## Ga3Sc5 [P6_3/mcm], (10-10) surface plane, terminated by Sc over Sc and Ga
r²SCAN results
vacuum work function: 3.24 eV

## Al18Mg3W2 [Fd-3m], (110) surface plane, terminated by 3 Al over 2 Al
r²SCAN results
vacuum work function: 4.17 eV